monoclinic hafnium(IV) oxide, interstitial nickel atom (Ni(i)), charge +3, spin 1/2, about C1 symmetry, nucleus: Hf with 7 O at 2.02 to 2.23 Å and 1 Ni at 2.56 Å, 2.56 Å from the atom with the most spin; HSE (remark: hardly checked against measurements for such a metal; the isotropic part lacks core polarization); principal ¹⁷⁷Hf hyperfine value (smallest in size): -2.13 MHz; principal ¹⁷⁷Hf hyperfine value (middle in size): -2.86 MHz; principal ¹⁷⁷Hf hyperfine value (largest in size): -3.64 MHz